Calculated properties

When MgTeO4 [I4_1md, no. 109] is calculated with DFT (r2SCAN), the total magnetic moment per atom is 0.00 Bohr magnetons per atom.
We ran DFT-PBEsol on Li2PtZn [F-43m] and found that its atomic volume is 13.4 Å³/atom.
We ran r²SCAN+rVV10 on Na2LiAlF6 [R3] and found that its E_f is -3.44 eV atom⁻¹.
When Ga3GeS3 [R-3m, no. 166] is calculated with r²SCAN+D4, the E_f is -0.63 eV atom⁻¹.